Calculated properties

Within rev-vdW-DF2, the band of the Si-O stretch of OH bonded to Si (3 modes per cell) at the reacting site after the step O-HfCl3* + MeNH2 → O-HfCl2(NHMe)* + HCl (earlier: HfCl4 binds at O-H and loses Cl as HCl) on α-cristobalite SiO2(101) with 4.9 single silanols per nm² (1.6 nm² cell) (remark: such values missed their lab check in r2SCAN+rVV10; the product may have lower forms) is found to have a harmonic vibrational frequency (intensity-weighted average) of 935 cm⁻¹.